Simulation summary

rock-salt SnTe (Fm-3m) by DFT-PBEsol → bulk modulus K 47 GPa; vs experiment: bulk modulus 45.7 GPa (cubic, single crystal, 80 K, from single-crystal elastic constants)
Sn$_2$Ge$_5$Se$_7$ (C2/m) by SevenNet-l3i5 (machine-learned potential) → bulk modulus K 54 GPa
Ti$_2$IrPdSi$_4$ (Pm) by PET-OMat-S (machine-learned potential) → bulk modulus K 154 GPa
Fe$_5$Co$_3$Ni$_2$ (P4/mmm) by PET-OMat-S (machine-learned potential) → bulk modulus K 161 GPa
Ga5AlSb6 (P31m) by PET-OMat-S (machine-learned potential) → bulk modulus K 44 GPa
Sn$_3$ZrS$_4$Se$_4$ (P-3m1) by PET-OMAD-S+D3(BJ) (machine-learned potential) → bulk modulus K 44 GPa
Zr3CrN4 (Pm-3m) by SevenNet-0 (machine-learned potential) → bulk modulus K 283 GPa
NaLiAl$_2$S$_4$ (C222$_1$) by MACE-MPA-0 (machine-learned potential) → bulk modulus K 37 GPa
HfPtSe$_4$ (P2/m) by PBE+D3(BJ) → bulk modulus K 39 GPa
wurtzite InN (P63mc) by DFT-PBE → bulk modulus K 124 GPa; vs experiment: bulk modulus 139 GPa (wurtzite, from measured elastic constants)
MgHfSi (P6$_3$/mmc) by MACE-MPA-0 (machine-learned potential) → bulk modulus K 109 GPa
ZrSiC$_2$ (P-6m2) by DFT (LDA) → bulk modulus K 158 GPa